First-principles data

## Ca2PdCu3P4 (space group P-4m2)
r²SCAN results
shear modulus: 38.5 GPa
Young's modulus: 103 GPa
Poisson ratio: 0.34
density: 5.17 g/cm³
hydrostatic bulk modulus: 104 GPa
universal anisotropy index: 0.30

## Y2Ni4CuGa3 (space group P-4m2)
r²SCAN results
shear modulus: 36.3 GPa
Young's modulus: 99.2 GPa
Poisson ratio: 0.37
density: 7.27 g/cm³
hydrostatic bulk modulus: 122 GPa
universal anisotropy index: 1.1

## Sr2GeAsN (space group P21/m)
r²SCAN results
shear modulus: 27.2 GPa
Young's modulus: 69.2 GPa
Poisson ratio: 0.27
density: 4.74 g/cm³
hydrostatic bulk modulus: 50.8 GPa
universal anisotropy index: 0.77

## La2Au3InAl4 (space group P-4m2)
r²SCAN results
shear modulus: 47.0 GPa
Young's modulus: 121 GPa
Poisson ratio: 0.29
density: 8.50 g/cm³
hydrostatic bulk modulus: 95.4 GPa
universal anisotropy index: 0.31

## Sc2CuAl3 (space group P63/mmc)
r²SCAN results
shear modulus: 75.2 GPa
Young's modulus: 181 GPa
Poisson ratio: 0.20
density: 3.81 g/cm³
hydrostatic bulk modulus: 100 GPa
universal anisotropy index: 0.04

## As₂SnTe₄ (space group R3̄m)
r2SCAN+rVV10 results
shear modulus: 24.5 GPa
Young's modulus: 59.9 GPa
Poisson ratio: 0.22
density: 6.35 g/cm³
hydrostatic bulk modulus: 32.0 GPa
universal anisotropy index: 2.2

## B₂Fe₃Hf (space group P6/mmm)
r²SCAN results
shear modulus: 131 GPa
Young's modulus: 331 GPa
Poisson ratio: 0.26
density: 9.66 g/cm³
hydrostatic bulk modulus: 232 GPa
universal anisotropy index: 0.16

## C₁₂H₁₄O₂ (space group P1̄)
r2SCAN+rVV10 results
shear modulus: 6.4 GPa
Young's modulus: 16.6 GPa
Poisson ratio: 0.29
density: 1.32 g/cm³
hydrostatic bulk modulus: 11.7 GPa
universal anisotropy index: 7.9

## B₆MoSc₂ (space group P6/mmm)
r²SCAN results
shear modulus: 231 GPa
Young's modulus: 522 GPa
Poisson ratio: 0.13
density: 4.96 g/cm³
hydrostatic bulk modulus: 232 GPa
universal anisotropy index: 0.26

## Sn₃Ti₂ (space group Cmce)
r²SCAN results
shear modulus: 51.9 GPa
Young's modulus: 132 GPa
Poisson ratio: 0.27
density: 7.17 g/cm³
hydrostatic bulk modulus: 95.1 GPa
universal anisotropy index: 0.11

## SSc₄ (space group R3̄m)
r²SCAN results
shear modulus: 36.1 GPa
Young's modulus: 91.3 GPa
Poisson ratio: 0.27
density: 3.08 g/cm³
hydrostatic bulk modulus: 65.3 GPa
universal anisotropy index: 1.7

## AgSbSe₃ (space group C2/m)
r2SCAN+rVV10 results
shear modulus: 9.6 GPa
Young's modulus: 26.6 GPa
Poisson ratio: 0.38
density: 5.80 g/cm³
hydrostatic bulk modulus: 35.1 GPa
universal anisotropy index: 5.7

## BaO₆RuTa (space group P312)
r²SCAN results
shear modulus: 38.4 GPa
Young's modulus: 102 GPa
Poisson ratio: 0.33
density: 6.19 g/cm³
hydrostatic bulk modulus: 90.3 GPa
universal anisotropy index: 1.3

## C₄HgN₄Rb₂ (space group Fd3̄m)
r2SCAN+rVV10 results
shear modulus: 2.2 GPa
Young's modulus: 6.3 GPa
Poisson ratio: 0.44
density: 2.81 g/cm³
hydrostatic bulk modulus: 17.3 GPa
universal anisotropy index: 1.0
experiment: C4HgN4Rb2 (α, R-3c): density = 2.881 g/cm³

## PdRu₂Y₄ (space group R3̄m)
r²SCAN results
shear modulus: 30.2 GPa
Young's modulus: 81.6 GPa
Poisson ratio: 0.35
density: 6.99 g/cm³
hydrostatic bulk modulus: 90.0 GPa
universal anisotropy index: 2.0

## CuSn₆Y₂ (space group Cmmm)
r²SCAN results
shear modulus: 38.9 GPa
Young's modulus: 97.5 GPa
Poisson ratio: 0.25
density: 7.12 g/cm³
hydrostatic bulk modulus: 65.7 GPa
universal anisotropy index: 0.25

## La₃Y₇ (space group C2/m)
r²SCAN results
shear modulus: 20.3 GPa
Young's modulus: 50.4 GPa
Poisson ratio: 0.24
density: 4.99 g/cm³
hydrostatic bulk modulus: 32.1 GPa
universal anisotropy index: 0.55

## Pd2CuAl (space group P4/mmm)
r²SCAN results
shear modulus: 73.5 GPa
Young's modulus: 194 GPa
Poisson ratio: 0.32
density: 9.28 g/cm³
hydrostatic bulk modulus: 176 GPa
universal anisotropy index: 0.98

## Al₂Ga₅ (space group C2/c)
r²SCAN results
shear modulus: 11.5 GPa
Young's modulus: 32.5 GPa
Poisson ratio: 0.41
density: 5.34 g/cm³
hydrostatic bulk modulus: 61.4 GPa
universal anisotropy index: 14

## YMg3Ag2 (space group P63/mmc)
r²SCAN results
shear modulus: 25.4 GPa
Young's modulus: 66.6 GPa
Poisson ratio: 0.31
density: 4.85 g/cm³
hydrostatic bulk modulus: 58.9 GPa
universal anisotropy index: 0.13

## CIrLa₂Pd (space group P4/mmm)
r²SCAN results
shear modulus: 39.0 GPa
Young's modulus: 104 GPa
Poisson ratio: 0.34
density: 8.95 g/cm³
hydrostatic bulk modulus: 103 GPa
universal anisotropy index: 5.4

## SrBiO2Br (space group Cmcm)
r²SCAN results
shear modulus: 22.3 GPa
Young's modulus: 57.0 GPa
Poisson ratio: 0.28
density: 6.38 g/cm³
hydrostatic bulk modulus: 38.3 GPa
universal anisotropy index: 1.7

## Y2Cu3AuAl4 (space group P-4m2)
r²SCAN results
shear modulus: 46.6 GPa
Young's modulus: 121 GPa
Poisson ratio: 0.30
density: 6.34 g/cm³
hydrostatic bulk modulus: 103 GPa
universal anisotropy index: 0.25

## Cd₂P₄SiSn (space group I4̄)
r²SCAN results
shear modulus: 36.0 GPa
Young's modulus: 92.8 GPa
Poisson ratio: 0.29
density: 4.41 g/cm³
hydrostatic bulk modulus: 72.9 GPa
universal anisotropy index: 0.69